DFT results

Pt3CuAl8 [C2/m]; DFT-PBEsol; near-Fermi-level density of states (DOS, window half-width ≈ 0.4 eV) 0.368 states/eV per atom